Simulation summary

At the WC level, TlSbF4 (C2, #5) (remark: doubtful: it relaxed to a cell whose proportions differ from the given one's by over 8%) shows an energy of formation of -2.15 eV per atom. At the PET-MAD-S 1.6+D3(BJ) (machine-learned potential) level, SrSiAs2 (I-42d, #122) shows an energy of formation of -0.78 eV per atom. At the HSE06 level, intermetallic Mo6PtCu (Pm-3, #200) (remark: doubtful: it includes the strain energy of another functional's geometry) shows an energy of formation of 0.07 eV per atom. At the MACE-MPA-0 (machine-learned potential) level, AgTlSTe (I212121, #24) shows an energy of formation of -0.14 eV per atom. At the optB86b-vdW level, Rb2CN2 (C2/m) shows an energy of formation of -0.59 eV per atom. At the PET-OMat-S (machine-learned potential) level, intermetallic MgYFe4 (F-43m, #216) shows an energy of formation of -0.02 eV per atom. At the r²SCAN level, barium hafnium zirconium oxide (Ba3Hf2ZrO9) (P-3m1, #164) shows an energy of formation of -3.64 eV per atom. According to r²SCAN, BaSr3Cl4F4 (I4mm, #107) has an energy of formation of -3.45 eV per atom. At the SevenNet-0 (machine-learned potential) level, LaHSe2 (P21/m) shows an energy of formation of -1.29 eV per atom. According to RPA@r2SCAN, Al2C (P-3m1) has an energy of formation of -0.13 eV per atom. According to r²SCAN, Cd3In2GaSb3S3 (Cm, #8) has an energy of formation of -0.48 eV per atom. At the SG4 level, Ta4ZnC2S (P-6m2) shows an energy of formation of -0.62 eV per atom.